Computed values

rev-vdW-DF2 predicts that the reaction Ni(iPr-amd)* + H* → Ni* + HiPr-amd* on Ni-terminated δ-Ni2Si(100) (axes b < a < c) (HiPr-amd: N,N'-diisopropylacetamidine, iPr-amd: N,N'-diisopropylacetamidinate) (remark: the saddle is only one stage's, and another may be higher; DFT didn't follow the whole path) has a Ni-N bond length in the transition state (breaking bond) of 1.91 angstrom, a N···H distance in the TS geometry (bond making) of 1.50 angstrom, an absolute value of the transition-state imaginary frequency, frozen slab of 1087 1/cm, a q_ads(TS), net Bader charge of -0.17 e and a ZPVE correction to the forward barrier height of -0.03 eV.